Bi4Te4SeS [P2/m], -2.25% uniaxial strain along [010], other dimensions held by HSE06+D3 → mean distance to the nearest neighbour 3.005 Å, shortest distance from Bi to its first shell of neighbours 2.987 Å, longest distance from Bi to its first shell of neighbours 3.052 Å
ScGaN2 [R-3m], on the lattice of InGaN2 by r2SCAN meta-GGA → mean distance to the nearest neighbour 2.211 Å, mean distance from the Sc site to its 6 nearest neighbours 2.258 Å